formula; symmetry; system; method; result
As2Te3; -; sheet; r²SCAN; ionization energy 4.83 eV
monoclinic SOCl2; P2_1/c, #14; under 4 GPa pressure; HSE06+BSE; "binding energy E_bind of the lowest momentum-direct exciton 1.514 eV; excitation energy of the lowest-lying bright excitonic state 3.417 eV; n(589 nm) with excitonic effects 2.106"